Computed values

Ga5P2As3 (Imm2, no. 44), uniaxially strained by +1% along [010] by PET-OMAD-S (machine-learned potential) -> energy relative to the unstrained cell 0.715 meV/atom, uniaxial stress, positive in tension 1.056 GPa
PdHg2Zn (Pmm2, no. 25), under biaxial strain of +3% in the (001) plane by PBE (remark: doubtful) -> energy relative to the unstrained cell 5.094 meV/atom
Ge2Sb2Se5 (Cm, no. 8), under biaxial strain of +1.6% in the (010) plane by optB88-vdW -> energy relative to the unstrained cell 3.021 meV/atom, mean in-plane stress, positive in tension 1.003 GPa
Ga7AlAs8 (Cm, no. 8), +2% biaxial strain parallel to (100), zero out-of-plane strain by PBE (remark: doubtful) -> energy relative to the unstrained cell 8.816 meV/atom